compound & space group & case & theory & volume [Å³/atom] \\
\hline
Sr$_2$Hg$_4$CdIn intermetallic & R$\bar{3}$m & -0.8% [1$\bar{1}$00] uniaxial strain & PET-MAD-S 1.6 (machine-learned potential) & 26.4 \\